{"formula": "CsKCu4P2", "sg": "R3m", "xc": "HSE06 hybrid DFT", "volume per atom [Å³ per atom]": 27.7}
{"formula": "Ba3Si4H2", "sg": "No. 136", "xc": "r2SCAN meta-GGA", "volume per atom [Å³ per atom]": 25.3}
{"formula": "Lu3H2O3F", "sg": "No. 156", "xc": "r2SCAN+rVV10", "volume per atom [Å³ per atom]": 11.6}
{"formula": "AgFeCl6", "sg": "P-1", "xc": "r2SCAN+rVV10", "volume per atom [Å³ per atom]": 23.5}